| compound | symmetry | system | method | remark | result |
|---|---|---|---|---|---|
| elemental cadmium | P6₃/mmc, #194 | growth-type intrinsic stacking fault (I1) on (0001) | RPBE on r²SCAN geometries | not checked against measurements | planar fault energy 13.2 mJ/m² |
| indium monoarsenide | F4̄3m, #216 | hexagonal stacking band of 4 layers on (111), both faces together | HSE06 on r²SCAN geometries | not checked against measurements; the cell has little or no gap | planar fault energy 53.8 mJ/m² |
| osmium | P6₃/mmc, #194 | (101̄1) coherent twin boundary | RPBE on r²SCAN geometries | not checked against measurements | planar fault energy 715 mJ/m² |
| carbon | Fd3̄m, #227 | (111) coherent twin boundary, under 2% compressive biaxial strain in the plane | DFT (r2SCAN) | not checked against measurements | planar fault energy 60.3 mJ/m² |
| cadmium monosulfide | F4̄3m, #216 | hexagonal stacking band of 4 layers on (111), both faces together | HSE06 on r²SCAN geometries | not checked against measurements | planar fault energy -22.5 mJ/m² |
| boron monoarsenide | F4̄3m, #216 | (111) coherent twin boundary, a rotation twin | r²SCAN with an RPA correction | not checked against measurements | planar fault energy 19.9 mJ/m² |
| Cu₃Au | Pm3̄m, #221 | (111) coherent twin boundary, under 2% compressive biaxial strain in the plane | DFT (r2SCAN) | not checked against measurements | planar fault energy 18.2 mJ/m² |
| aluminium arsenide | F4̄3m, #216 | (110) antiphase boundary, after sliding sideways from the ideal structure, under 3% compressive strain along the plane's normal, counting the work against that constant stress | PBEsol on r²SCAN geometries | not checked against measurements | planar fault energy 892 mJ/m² |
| SiC | F-43m | coherent twin boundary on (111), a rotation twin, with 10×10²⁰ free electrons per cm³ | PBEsol on r²SCAN geometries | not checked against measurements | planar fault energy 30.2 mJ/m² |
| Zr | P63/mmc | I1 stacking fault on (0001) | RPBE on r²SCAN geometries | not checked against measurements | planar fault energy 150 mJ/m² |
| indium mononitride | P6₃mc, #186 | T2 (I3) stacking fault on (0001) | PBEsol on r²SCAN geometries | not checked against measurements | planar fault energy 68.0 mJ/m² |
| the intrinsic stacking fault on (111) in a random fcc Au0.917Sn0.083 alloy | - | without segregation | DFT (r2SCAN) | this method missed its lab check | areal fault energy -5.5 mJ/m² |